Calculated properties

Task: estimate the r2SCAN, at 0 K, by one route result for SnRbF3 in Pnma.
Answer: spontaneous electric polarisation (Ps) 0 μC/cm2

Q: What does DFT-r2SCAN give for Nb2Ta5 in P6/mmm?
A: The elastic shear modulus is 40 GPa and the elastic modulus (E) is 112 GPa.